We ran r2SCAN meta-GGA on brookite TiO2 (space group Pbca) and found that its bulk over shear modulus is 2.41, its longitudinal sound speed is 9.02 km/s, its transverse sound speed is 4.66 km/s, its mean sound speed is 5.22 km/s, its Debye temperature is 705 K and its minimum lattice thermal conductivity is 2.1 W/(m K). Experiment gives TiO2 (rutile, P42/mnm) a longitudinal speed of sound of 9.2 km/s (single crystal, 298 K, Hill average from single-crystal constants, Brillouin scattering), a transverse speed of sound of 5.14 km/s (polycrystal) and a Debye temperature of 781 K (from elastic constants, averaged acoustic velocities). We ran r2SCAN meta-GGA on RbLuO₂ (space group #166) and found that its quadrupole coupling size (Lu) is 1615 MHz, its highest NQR line (Lu) is 346 MHz, its field gradient Vzz (O) is -0.24 ×10²¹ V/m², its field gradient's asymmetry (O) is 0.00, its quadrupole coupling size (O) is 0.147 MHz and its highest NQR line (O) is 0.044 MHz. We ran r2SCAN meta-GGA on SrMgZn₂O₄ (space group #121) and found that its nearest neighbours (Mg–O) is 1.96 Å, its nearest neighbours (Zn–O) is 2.01 Å and its nearest neighbours (Sr–O) is 2.44 Å. We ran r2SCAN meta-GGA on LuHfH₄ (space group #123) and found that its colour CIELAB (L*) is 69, its colour CIELAB (a*) is 3, its colour CIELAB (b*) is 0.00 and its colour CIELAB (C*) is 3. We ran r2SCAN meta-GGA on Ba₂HoCu₄O₈ (space group #65) and found that its elastic constant (C11) is 291 GPa, its elastic constant (C12) is 77.9 GPa, its elastic constant (C13) is 113 GPa, its elastic constant (C22) is 152 GPa, its elastic constant (C23) is 56.2 GPa and its elastic constant (C33) is 201 GPa. We ran r2SCAN+rVV10 on AgOF₂ (space group #5) and found that its volume is 16.4 Å³ per atom. We ran r2SCAN+U shifted to the HSE06 gap on AgFeSi₂O₆ (space group #15) and found that its refractive index at long wavelengths is 1.85, its electronic permittivity is 3.43, its refractive index at 589 nm is 1.90, its birefringence at long wavelengths is 0.034, its birefringence at 589 nm is 0.041 and its Abbe number is 24. When C₃H₃NOS₂ (space group #14) is calculated with r2SCAN+rVV10, the bulk modulus is 14 GPa.